BiCsCl$_{14}$ in P1
functional: r2SCAN+rVV10
mean energy of the filled chlorine 3p states measured from the valence band edge: -2.10 eV

IrZnAgF$_{6}$ in P$\bar{3}$1c
functional: DFT (r2SCAN)
bulk modulus B: 54 GPa

Ca2IrC in P4/mmm
functional: DFT (r2SCAN)
total DOS at the Fermi energy calculated with SOC: 0.45 per eV per atom
atomization energy per atom with SOC: 4.86 eV atom⁻¹

RuMn$_{5}$ in Cmmm
functional: DFT (r2SCAN)
avg. Bader charge (Mn): 0.23 e
avg. Bader charge (Ru): -1.13 e

InAu$_{3}$Sc$_{2}$ in P$\bar{3}$m1
functional: DFT (r2SCAN)
⟨V$_{Bader}$⟩(Sc): 10.8 Å³
⟨V$_{Bader}$⟩(Au): 25.2 Å³
⟨V$_{Bader}$⟩(In): 18.8 Å³

NaLiReCl6 in P-31c
functional: r2SCAN shifted to the HSE06 gap
n$_{∞}$: 1.86
ion-clamped dielectric constant: 3.45
refractive index at 589 nm: 1.91
long-wavelength birefringence: 0.014
refractive-index anisotropy at 589 nm: 0.018
Abbe number (ν$_{d}$): 19

Ga$_{3}$AuY$_{4}$ in Pmm2
functional: DFT (r2SCAN)
CIE L*: 75
CIE a*: -1
CIELAB b* (+ yellow, − blue): 13
CIELAB chroma: 13

C$_{10}$H$_{16}$Cl$_{2}$N$_{4}$ in C2/c
functional: r2SCAN+rVV10
second-order elastic constant C$_{44}$: 4.3 GPa
second-order elastic constant C$_{55}$: 7.2 GPa
second-order elastic constant C$_{66}$: 7.8 GPa
second-order elastic constant C$_{15}$: 2.8 GPa
second-order elastic constant C$_{25}$: -1.0 GPa
second-order elastic constant C$_{35}$: 9.7 GPa

Sc$_{5}$BS$_{4}$ in I4/m
functional: DFT (r2SCAN)
avg. Bader charge (Sc): 1.66 e
avg. Bader charge (B): -2.23 e
avg. Bader charge (S): -1.52 e

C$_{11}$H$_{17}$ClO$_{2}$ in P$\bar{1}$
functional: r2SCAN+rVV10
electron density-of-states effective mass: 4.9 m0
effective DOS N$_{c}$ (T = 300 K): 2.7e+20 cm^-3
energy separation to the next conduction band: 0.01 eV
m$_{h}$: 9.1 m0
density-of-states mass m$_{d}$* for holes: 10 m0
valence band effective density of states N$_{v}$ at 300 K: 8.5e+20 cm^-3

B20-type manganese monogermanide
functional: DFT (r2SCAN)
remark: metallic, and in good metals electrons carry most of the heat
B/G: 1.36
longitudinal wave speed c$_{L}$: 4.57 km s⁻¹
shear sound velocity: 2.78 km s⁻¹
average speed of sound: 3.07 km s⁻¹
θ$_{D}$: 377 K
theoretical minimum κ$_{L}$: 0.96 W m⁻¹ K⁻¹

AgBi$_{3}$O$_{10}$P$_{2}$ in P1
functional: DFT (r2SCAN)
electron effective mass m*: 1.20 m0

Zr$_{2}$ON$_{2}$ in P1
functional: r2SCAN shifted to the HSE06 gap
n$_{∞}$: 2.57
ion-clamped dielectric constant: 6.59
refractive index at 589 nm: 2.70
long-wavelength birefringence: 0.047
refractive-index anisotropy at 589 nm: 0.056
Abbe number (ν$_{d}$): 15

Zn$_{5}$Au$_{4}$La$_{2}$ in Fmmm
functional: DFT (r2SCAN)
avg. Bader charge (La): 1.61 e
avg. Bader charge (Au): -0.99 e
avg. Bader charge (Zn): 0.15 e

Fe$_{2}$LuSi$_{2}$ in I4/mmm
functional: DFT (r2SCAN)
bulk modulus B: 133 GPa

Bi$_{3}$In$_{2}$Ca in C2/c
functional: r2SCAN+rVV10
V$_{zz}$(Ca): -1.04 ×10²¹ V/m²
quadrupole asymmetry parameter for calcium: 0.78
magnitude of the Ca quadrupole coupling constant: 1.02 MHz
highest nuclear quadrupole resonance frequency of calcium: 0.205 MHz
V$_{zz}$(In): 2.89 ×10²¹ V/m²
quadrupole asymmetry parameter for indium: 0.64